tetragonal Ti₂N [P4₂/mnm], La dissolved, element-rich limits at μ_i = μ_i(pure element) or where a vacancy formation energy reaches zero, other compounds neglected
functional: RPBE on r2SCAN geometries
remark: the same calculation in r2SCAN missed its lab check; this route is in doubt
equilibrium activation energy of diffusion by Ti vacancies, from its most stable site (Ti-rich): 5.08 eV
equilibrium activation energy of diffusion by Ti vacancies, from its most stable site (N-rich): 3.30 eV